| Compound | Case | Method | Remark | Surface segregation energy from a substitutional site in bulk Cu, solute left at its as-cleaved site (negative if bound) [eV] |
|---|---|---|---|---|
| Ta at the Σ13 (510) symmetric tilt grain boundary about [001] in fcc Cu | solute concentration at the boundary of 1 atom/0.98 nm² | DFT (r2SCAN) | not checked against measurements | 0.64 |